Calculated properties

According to r²SCAN molecular dynamics, the recoil ejection of H from the surface of aminated m-HfO2(001) surface, with 3.8 nm⁻² bridging NH2 and 3.8 nm⁻² bridging OH (one trajectory with 6.002 eV imparted along the outward normal to H lying 1.39 Å below the uppermost atom and held to the surface by 1 H-O bond, 1.06 nm² surface cell at 0 K) has a largest force drawing H back toward the surface of 4.76 eV/Å, a vertical rise Δz of H at maximum force of 0.88 Å, an off-normal flight angle at the point of H escape of 59 °, a kinetic energy of H parallel to the surface at the moment of escape of 0.46 eV, a total kinetic energy of the slab atoms at the moment the H comes clear of 0.26 eV and a max. displacement in the slab as the H gets clear of 0.32 Å.

At the r2SCAN level, Hf migration by the vacancy mechanism in RuAl (space group Pm-3m) (starting from Hf on Ru's site and a vacancy of Ru, whose lowest pair has Hf moved to Al's site) shows a QTAIM charge of Hf in the ground-state configuration of 1.49 e, a local magnetic moment on Hf in the most stable configuration of 0 μ_B, a relaxation volume in the lowest-energy state of 8.9 Å³, a closest Hf-Ru contact in the lowest-energy structure of 2.59 Å and a closest Hf-Al contact in the lowest-energy structure of 2.84 Å.

According to PBE0-D3(BJ)/SMD//B3LYP-D4, the reaction of NH2OH, via its O atom, with the SnO2 cluster model Sn(OH)3-OSn(OH)3 that breaks the Sn–O bond in aqueous solution (extra explicit waters: 3, etchant: 1 M, path: new group binds to the metal first) (remark: this method missed its lab check; includes the metal's uptake of water; the metal may hold too few waters; forms with a further bridge, which can be much lower, were left out) has a relative Gibbs energy of TS1 (Sn-O bond forming and H transfer, 25 °C, separated reactants taken as zero) of -64.7 kJ mol⁻¹, a G_rel of the intermediate after coordination of a new non-water ligand to the metal and before bond cleavage (25 °C, reference: separated reactants) of -88.5 kJ mol⁻¹, a G(TS2) − G(separated reactants) for the Sn–O bond-breaking step at 25 °C of -53.5 kJ mol⁻¹ and a Gibbs free energy change from the separated reactants to the product complex at 25 °C of -56.5 kJ mol⁻¹.

According to PBEsol on r²SCAN+rVV10 geometries, a free-standing (101) slab of tetragonal (P42/nmc) ZrO2 with 6 cation layers (indexed on a 3.6 × 3.6 × 5.2 Å cell, with 2 H2O taken up on each face, doped with 2 N for O and 1 O vacancy per 45 Å² cell, dopants in the outermost cation layer) (remark: not checked against measurements) has a reaction energy for N doping by NH3 with H2O given off of 1.122 eV per N.

At the r²SCAN+rVV10 level, polar orthorhombic ZrO2 with Sn substituting for 6.25% of the cations ((111) thin film, in-plane biaxial strain 0%, one Zr30Sn2O64 quasirandom supercell, homogeneous ferroelectric switching with the path passing through the tetragonal polymorph) (remark: this method missed its lab check; real films switch at far lower fields) shows a homogeneous-switching coercive field from the path's steepest slope, forward of 10.6 MV/cm and an Ec,int from the path's maximum slope, backward direction of 10.2 MV/cm.

According to HSE06, the Pt interstitial (Pt_{i}) in ordered Mg0.125Zn0.875Se (space group F-43m) (atomically ordered alloy) (remark: a lower state may be missing; a charge may not be stable; this method missed its lab check) has a maximum stable charge state of 2 e.

According to HSE06 ΔSCF, an O atom (bonded to 2 Si at 1.61 to 1.63 Å with an angle of 160°; 3.5 Å from the defect's centre; 2.8 Å into the amorphous SiO2 from the interface) at a Si dangling bond (backed by two O and one Si) with added SH (charge 0; 2.1 Å into the amorphous SiO2 from the interface) in a stack of SiO2 on Si(110) (remark: atoms' shifts narrowly missed their lab check; one small model of the interface) has a ΔEB(O 1s) referenced to the average line position inside the a-SiO2 layer without the defect of -0.05 eV.

At the r2SCAN level, interstitial Ge in amorphous Zr2Al2O7 (charge state 0, averaged over the lowest-energy site in each cell) (remark: a learned potential made the glass) shows a q_Bader(Ge) of 0.48 e and a total magnetic moment of 0.0 μ_B.

According to LAK on r²SCAN geometries, an O atom (bonded to 3 In; 3.30 Å from the defect) at an O vacancy (charge 0; the missing O was bonded to 1 In and 2 Ga; nearest metals In at 1.4 Å, Ga at 1.8 Å, Ga at 2.3 Å, In at 3.5 Å and In at 3.5 Å) in amorphous mixed oxide of indium, gallium and zinc in the atomic proportions 3:1:1 (remark: such values missed their lab check; a learned potential made the glass; it may ionize in a larger cell) has an oxygen-17 quadrupolar coupling C_Q of 3.36 MHz.

According to rev-vdW-DF2//r²SCAN+rVV10, the etch step (*Si)3Si(OH) + HF(g) + HF(g) → (*Si)2SiF(OH) + *SiH + HF(g) (HF breaking the Si-Si back bond, with a second HF as the proton's relay) on Si(111), with one OH on each top Si atom (1.15 nm² cell) (remark: not checked against measurements; a better way to the gas may need less) has a desorption energy E_des of the volatile product of 0.45 eV.

At the BEEF-vdW on rescaled rev-vdW-DF2 geometries level, chlorine interstitial in the subsurface region of Ru(10-11) (Cl coverage of 1.5 atoms/nm², most favorable site 2.15 to 4.3 Å beneath the surface) (remark: the same calculation in rev-vdW-DF2 missed its lab check on pure metals; metastable, as a structure with a displaced host atom lies over 1 eV lower) shows an energy change on inserting one Cl atom into the solid from gaseous HCl with evolution of ½ H2 gas (negative if energy is released) of 7.09 eV and an energy with respect to surface-adsorbed Cl of 8.69 eV.

According to r2SCAN, an O atom (bonded to 3 In and 1 Zn; 3.34 Å from the defect) at an O vacancy holding two H (charge +2; as one H on metal and a hydroxyl; the missing O was bonded to 4 In; nearest metals In at 2.1 Å, In at 2.3 Å, In at 2.3 Å, In at 2.7 Å and Zn at 3.7 Å) in amorphous InZnO_x (In/Zn = 2/1) (remark: not checked against measurements; a learned potential made the glass; without the cell's charged background, about 0.2 eV higher per unit of positive charge; with the core hole its sign may differ) has an initial-state O 1s core-level shift (CLS) from the mean O binding energy in the defect-free film of -0.22 eV and an initial-state ΔBE(O 1s) vs. the same atom without the defect of 0.17 eV.

At the r²SCAN+rVV10 level, 6-layer MoS2 in the AbA/BcB/AbA/BcB/CaC/AbA stacking order (stacking order: bottom → top, anions: uppercase) shows a perpendicular separation of neighbouring atomic planes across the gap between layers 1 and 2 from the bottom of 3.103 Å, a perpendicular separation of neighbouring atomic planes across the gap between layers 2 and 3 from the bottom of 3.094 Å, a perpendicular separation of neighbouring atomic planes across the gap between layers 3 and 4 from the bottom of 3.093 Å, a perpendicular separation of neighbouring atomic planes across the gap between layers 4 and 5 from the bottom of 3.095 Å and a perpendicular separation of neighbouring atomic planes across the gap between layers 5 and 6 from the bottom of 3.104 Å.

At the RPBE//rev-vdW-DF2 level, the surface reaction CH3CH2CH_ads → CH3CH2C_ads + H_ads on tetragonal MoSi2(110) terminated by both Mo and Si atoms shows an activation energy from the adsorbed reactant of 0.18 eV.

At the r²SCAN+rVV10 level, the reaction SiH3* → SiH2* + H* (decomposition of an adsorbed fragment; the group's H moves to a surface N atom that is two bonds from its site, and its Si atom bonds to a surface In atom that is three or more bonds from its site) at two bonded surface atoms (In-H and N-SiH3) on otherwise clean InN(10-10) (1.61 nm² cell) (remark: this method missed its lab check on barriers; other bonds change too; the product isn't quite the equation's) shows a ΔE‡_rev of 0.91 eV.

According to binary-encounter-Bethe (BEB) theory on G0W0 levels//ωB97X-D3(BJ), gaseous Ir(hfac)(CO)2 (name: dicarbonyl(hexafluoroacetylacetonato)iridium) (remark: not checked against measurements) has a total electron ionization cross section at 10 eV of 0.208 Å², a total electron ionization cross section at 12 eV of 1.11 Å², a total electron ionization cross section at 15 eV of 2.77 Å², a total electron ionization cross section at 20 eV of 7.12 Å², a total electron ionization cross section at 30 eV of 16.0 Å² and a total electron ionization cross section at 50 eV of 25.2 Å².

At the r2SCAN level, a Ga atom (bonded to 4 O; 3.89 Å from the defect) at interstitial H (charge -1; as a hydroxyl; nearest metals Ga at 2.5 Å, Ga at 2.7 Å, In at 2.7 Å, In at 2.7 Å and Zn at 2.8 Å) in amorphous mixed oxide of indium, gallium and zinc in the atomic proportions 1:4:1 (remark: such values missed their lab check; a learned potential made the glass; metals trap two of the electrons, and in HSE06 such forms are almost never as stable as charge +1; includes a lasting rearrangement of the glass) shows a NQCC C_Q for Ga-71 of 14.9 MHz and a quadrupole asymmetry parameter η of 0.85.

According to r²SCAN+rVV10, polar orthorhombic HfO2 (space group Pca2_1) with 6.25% of the cations replaced by Ba and 12.5% by Ta (unstressed, a single quasi-random Hf26Ta4Ba2O64 supercell, uniform P reversal in which polar and spacer layers trade places) (remark: this method missed its lab check; real films switch at far lower fields) has a homogeneous-switching coercive field from the path's steepest slope, forward of 10.7 MV/cm and an Ec,int from the path's maximum slope, backward direction of 8.4 MV/cm.

According to r²SCAN ΔSCF on r²SCAN+rVV10 geometries, a C atom (in C6O5W; bonded to O and W, and to N of the surface) of reacted W(CO)6 (split into C6O5W (on Al and N) and O (on Al)) on clean (10-10)-oriented AlN surface (adsorption density 1.08 nm⁻²) (remark: its lab check passed, but had no case like this; other products may be lower; less sure, as electrons probably drifted into a level that the hole pulls down) has a C 1s core-level binding energy (CLBE, from the surface's pre-adsorption vacuum level, aligned to one measured peak) of 291.71 eV.

According to r2SCAN, interstitial Ru in amorphous GeO2 (charge state +3, averaged over the lowest-energy site in each cell) (remark: this method missed its lab check; a learned potential made the glass) has a distance from Ru to its nearest neighbor of 1.91 Å.

At the r²SCAN+rVV10 level, the etch step (*C)2(*CH)CH + H2O(g) → (*C)(*CH)CH(OH) + *CH (H2O breaking the C-C back bond) on diamond(100)-(2×1), with one H on each dimer atom (lateral cell size: 1.01 nm²) (remark: charges from the smooth valence density) shows a net atomic charge of the reacting O in the TS from Bader analysis of -1.10 e and a net atomic charge of the reacting H in the TS from Bader analysis of 0.07 e.

At the RPBE on r²SCAN geometries level, Mg on the Si site (Mg_{Si}) in Ni2Si (space group Pnma) (remark: not checked against measurements) shows a solution energy of Mg relative to bulk Mg and bulk Si of 1.00 eV.

According to r²SCAN on HSE06 geometries, Hf on Al's site next to a vacancy of O in alpha-Al2O3 (space group R-3c) (charge -2, spin 1/2, about C1 symmetry, nucleus: Al with 6 O at 1.79 to 2.00 Å, 3.0 Å from the atom with the most spin) (remark: the sign means little, as η is near 1) has a ²⁷Al nuclear quadrupole coupling constant (NQCC) of -3.97 MHz.

According to rev-vdW-DF2, the band of the Ga-O stretch of OH bonded to Ga (the lower in wavenumber of 2 such; one mode per cell) at the reacting site before the step O-H* + Si(OEt)4 → O-Si(OEt)3* + EtOH on amorphous InGaZnO4 with 6.9 OH per nm² (1.2 nm² cell) (remark: not checked against measurements; one small patch, and a learned potential made the glass) has an IR intensity per cell with the field normal to the surface of 9.8 km/mol.

At the HSE06 on r²SCAN geometries level, a Zn atom (neighbours O at 1.91, 1.93 and 2.02 Å; H at 1.82 Å; nearest metal Zn at 3.00 Å; 1.82 Å from the defect) at interstitial H (charge -1; as H on metal; nearest metals Zn at 1.8 Å, In at 2.0 Å, Zn at 2.0 Å, Ga at 3.1 Å and Zn at 3.6 Å) in amorphous mixed oxide of indium, gallium and zinc in the atomic proportions 1:3:2 (remark: such values missed their lab check; a learned potential made the glass; usually not the lowest form at this charge; includes a lasting rearrangement of the glass) shows a ⁶⁷Zn quadrupolar coupling constant C_Q of 22.1 MHz and a quadrupole asymmetry parameter η of 0.68.

According to HSE06, a Sc–As defect pair (Sc_{Ga}–As_{N}) in hexagonal GaN (charge +2, spin 1, about Cs symmetry, nucleus: N with 4 Ga at 1.91 to 1.97 Å, 3.24 Å from the atom with the most spin, mean of 2 alike) has a ¹⁴N principal hyperfine coupling constant (smallest in magnitude) of 0.75 MHz, a ¹⁴N principal hyperfine coupling constant (middle by magnitude) of 0.93 MHz, a principal ¹⁴N hyperfine coupling constant of largest magnitude of 8.41 MHz and a core-polarization correction to the ¹⁴N Fermi-contact hyperfine coupling of -2.61 MHz.

At the HSE06 level, the Ti interstitial (Ti_{i}) in Al7BN8 (space group Cm) (atomically ordered alloy) (remark: a lower state may be missing; a further charge may be stable; this method missed its lab check) shows a maximum stable charge state of 4 e and a lower end of the stable charge-state range of -2 e.

According to r²SCAN ΔSCF, a vacancy–vacancy defect pair (V_{F}–V_{F}) in fluorite CaF2 (charge 0, atom: F with 4 Ca at 2.33 to 2.41 Å, 2.6 Å from the defect) (remark: such values missed their lab check, which had only other elements; less sure, as charge may have moved towards the hole) has a ΔBE(F 1s) vs. defect-free bulk of -0.25 eV and a final-state contribution to the F 1s core-level shift relative to the perfect crystal of -0.36 eV.

At the r²SCAN+rVV10 level, the reaction Si-H + NH3 → Si-NH2 + H2 of one molecule with one Si-H bond in hydrogenated silicon-rich silicon nitride (SRN, a-SiN:H, H atomic fraction 13%) represented by Si52N56H16 (local environment of one 1.49 Å bond selected for an energetically low transition state: target Si linked to 2 H and 2 N, outgoing H to 1 Si) (remark: this method missed its lab check on reaction energies; the glass is a bond-switching model) shows a reaction free energy ΔG (T = 25 °C, p = 1 bar for each gas, byproduct desorbed into the gas) of -0.74 eV, a reaction free energy ΔG (T = 400 °C, p = 1 bar for each gas, byproduct desorbed into the gas) of -0.61 eV and a reaction free energy ΔG (T = 900 °C, p = 1 bar for each gas, byproduct desorbed into the gas) of -0.50 eV.

At the r2SCAN level, oxygen vacancy with incorporated hydrogen near the interface between amorphous La2O3 and the amorphous SiO2 beneath it (a-SiO2 side of interface 1, d = 1.6 Å) (remark: one site in one model; a metastable level in HSE06; the passivant doesn't stay bonded at the defect; its depth differs with its charge; the same calculation in HSE06 missed its lab check) shows a trap energy ET − EV for the +1/0 transition, with respect to the a-La2O3 valence band of 3.57 eV.

According to RPBE//rev-vdW-DF2, the reaction CH3CC* → CH2CC* + H* on Si/Ti-terminated Ti5Si3(0001) (remark: the program warned about an electronic state) has an activation energy from the adsorbed reactant of 1.62 eV.

At the RPBE level, Th diffusion along the coincidence interface of Ir(111) with N-terminated wurtzite AlN(000-1) (4:3 coincidence cell, rotation angle 30°, AlN strained by 1% and 1%) (remark: the same calculation in r2SCAN missed its lab check; an idealized interface) shows a migration energy of the substitutional thorium–iridium vacancy complex along [-101] of 2.93 eV and a migration energy of the substitutional thorium–iridium vacancy complex along [1-21] of 2.93 eV.